[SevenNet-l3i5 (machine-learned potential)] orthorhombic Ge3PtSr in Fmm2: highest zone-centre vibration of the computed cell = 216.0 cm⁻¹
[LDA+SOC] cubic AgCl6GeK in F-43m: energy of formation = -1.06 eV per atom
[rVV10] trigonal S6SnTaTi in P3m1: volume = 21.1 Å³ per atom
[PBEsol] orthorhombic FeSi2 in Fmmm: density of states within about 0.4 eV of the Fermi level = 0.446 states/eV per atom, highest zone-centre vibration of the computed cell = 437.1 cm⁻¹, largest spin moment on one atom = 1.013 μB